DFT results

harmonic transition-state theory on r²SCAN+rVV10//rev-vdW-DF2 gives Rh(CH2CHCH2)2* + O* -> Rh(CH2CHCH2)(CH2CHCH)* + OH* on Rh (100) (remark: the same calculation in rev-vdW-DF2 missed its lab check on barriers) a log10 of the forward rate constant in site⁻¹ s⁻¹ at 200 °C and unit coverages of 2.3, a log10 of the forward rate constant in site⁻¹ s⁻¹ at 300 °C and unit coverages of 4.1, a log10 of the forward rate constant in site⁻¹ s⁻¹ at 400 °C and unit coverages of 5.4 and a log10 of the backward rate constant in site⁻¹ s⁻¹ at 300 °C and unit coverages of 2.6. harmonic transition-state theory on rev-vdW-DF2 gives the splitting of surface-bound CH3CH2OH into surface-bound CH2CH2OH and H on the iridium (111) surface already carrying 1.9 cyclopentadienyl ligands per square nanometer (supercell area of 1.61 nm²) (remark: this method missed its lab check on clean surfaces' barriers; the layer has a lower arrangement that the search missed) a log10 kf(200 °C) in s⁻¹ of 4.3, a log10 kf(300 °C) in s⁻¹ of 5.6, a log10 kf(400 °C) in s⁻¹ of 6.5 and a log10 of the backward rate constant in site⁻¹ s⁻¹ at 300 °C and unit coverages of 4.9. harmonic transition-state theory on r²SCAN+rVV10//rev-vdW-DF2 gives the reaction Ru(cymene)(tmm)* → Ru(cymene)* + tmm* on Ru(0001) precovered with 5.0 H per nm² (1.59 nm² cell, cymene: p-cymene, tmm: trimethylenemethane) (remark: the same calculation in rev-vdW-DF2 missed its lab check on clean surfaces' barriers; the search may have missed a lower arrangement of the layer; DFT didn't follow the whole path; may be too fast, as any rise to the separated fragments isn't counted) a log10 kf(200 °C) in s⁻¹ of 3.5, a log10 kf(300 °C) in s⁻¹ of 5.2 and a log10 kf(400 °C) in s⁻¹ of 6.4.